Compound; Symmetry; Method; Remark; Formation energy [eV/atom]
WMoZnCdO₈; P2; PBE; doubtful: it includes the strain energy of another functional's geometry; -1.80